Computed values

compound & case & method & remark & shift of the vacuum level by the adsorbate (relative to the adsorbate-free surface) [eV] \\
\hline
F-terminated amorphous HfO$_2$ (6.7 F nm⁻²) & intact adsorbed NH3, surface concentration Γ = 0.84 nm⁻² & r2SCAN on r2SCAN+rVV10 geometries & one small patch, and a learned potential made the glass; the surface is metastable, as it has a lower form; a bond of the surface opens & -0.64 \\
adsorbate-free β-Si$_3$N$_4$(0001) & intact adsorbed SiMe3(NHSiMe3), surface concentration Γ = 0.67 nm⁻² & r2SCAN on r2SCAN+rVV10 geometries & the surface is metastable, as it has a lower form; at best metastable, as a reacted form is lower & -1.31 \\